{"formula": "ringwoodite (Mg2SiO4)", "case": "Ir_Si, 1/4 substitution", "xc": "DFT-PBEsol", "calculated HOMO-LUMO gap [eV]": 0.224}